Bi2FeO6 (No. 147) by r2SCAN+U -> heat of formation -1.20 eV/atom
Ba2Ge (No. 62) by r²SCAN -> heat of formation -0.60 eV/atom
Sc2VTe4 (Cm) by r2SCAN+rVV10 -> heat of formation -1.20 eV/atom
NbO2 (niobium dioxide) (No. 12) by r²SCAN -> heat of formation -2.74 eV/atom [experiment: Nb2O4 (I41/a): formation enthalpy = -387.8 kcal/mol (298 K)]
Na2Li4Ti4Te9 (No. 156) by r²SCAN -> heat of formation -0.97 eV/atom
MnCoAs (No. 216) by r²SCAN -> heat of formation -0.25 eV/atom
LiBe4H5(BH4)4 (No. 79) by r²SCAN -> heat of formation -0.14 eV/atom
GeTeS (No. 14) by r²SCAN -> heat of formation -0.23 eV/atom
Mg2VSe4F (No. 12) by r2SCAN+rVV10 -> heat of formation -1.38 eV/atom
MnFe4 (No. 69) by r²SCAN -> heat of formation 0.09 eV/atom
Fe3CrO8 (No. 65) by r²SCAN -> heat of formation -1.57 eV/atom
Zr2NiGe2 (No. 12) by r²SCAN -> heat of formation -0.84 eV/atom
Au3AlO4 (No. 2) by r²SCAN -> heat of formation -1.03 eV/atom
FeIn2GaO6 (Pmma) by r2SCAN+U+rVV10 -> heat of formation -1.94 eV/atom
SnIr2O7 (No. 14) by r2SCAN+rVV10 -> heat of formation -1.05 eV/atom
CuFeRh2O5 (No. 36) by r2SCAN+U+rVV10 -> heat of formation -0.97 eV/atom